formula, case, functional, remark, work function Φ [eV], d_min(first layer–Pt_sub) [Å], "Bader charge q per atom, first atomic layer [e]", magnitude of the Hirshfeld spin population N↑ − N↓ per atom in the top layer [μ_B], "top-layer d-band center, εd − EF [eV]"
epitaxial Ag strained to the in-plane lattice of Pt(111), 3 ML film, r2SCAN+rVV10, the slab's magnetism may be an artefact, 4.65, 2.85, 0.11, 0.00, -4.48